Pd4Si3Ge in R3; r²SCAN (remark: doubtful: it includes the strain energy of another functional's geometry); energy of mixing from PdSi and PdGe in the P213 structure 6.719 meV/atom